DFT results

Mg2PtPd3 in Cmmm, no. 65; PET-OMat-S (machine-learned potential); modulus of rigidity (Hill average) 44.04 GPa; Young's modulus E in the Hill approximation 117.8 GPa; Voigt-Reuss-Hill Poisson ratio ν_VRH 0.338; longitudinal acoustic velocity (polycrystalline average) 4.280 km s⁻¹; transverse acoustic velocity vT in polycrystalline form 2.118 km s⁻¹; elastic Debye temperature θD 281.6 K
MoPd8 in I4/mmm; MEAM (force field); modulus of rigidity (Hill average) 55.82 GPa; Young's modulus E in the Hill approximation 153.8 GPa; c11 302.8 GPa; c12 139.1 GPa; c13 187.9 GPa; c33 250.2 GPa
TaNbS8 in P422, no. 89; PET-OMat-S (machine-learned potential); modulus of rigidity (Hill average) 51.69 GPa; Young's modulus E in the Hill approximation 121.8 GPa; c11 152.0 GPa; c12 25.66 GPa; c13 17.65 GPa; c33 142.7 GPa
CrPd6Au2 in C2/m, no. 12; MACE-MPA-0 (machine-learned potential); modulus of rigidity (Hill average) 50.41 GPa; Young's modulus E in the Hill approximation 135.6 GPa; Voigt-Reuss-Hill Poisson ratio ν_VRH 0.345; longitudinal acoustic velocity (polycrystalline average) 4.112 km s⁻¹; transverse acoustic velocity vT in polycrystalline form 2.001 km s⁻¹; elastic Debye temperature θD 266.2 K